Calculated properties

| formula | case | functional | remark | core-level In 3d binding-energy shift (relative to its element's mean in the defect-free film) [eV] |
|---|---|---|---|---|
| reduced-density amorphous InGaZnO<sub>4</sub> (ρ = 5.53 g cm⁻³) | In atom (neighbours O at 2.05, 2.07, 2.18, 2.19 and 2.23 Å; nearest metal In at 3.14 Å; 2.35 Å from the defect) at an O vacancy (charge +2; the missing O was bonded to 3 In; nearest metals In at 2.3 Å, In at 2.4 Å, In at 3.0 Å, Ga at 3.5 Å and In at 3.6 Å) | r2SCAN ΔSCF | not checked against measurements; a learned potential made the glass; includes a lasting rearrangement of the glass; without the cell's charged background, about 0.2 eV higher per unit of positive charge | 0.12 |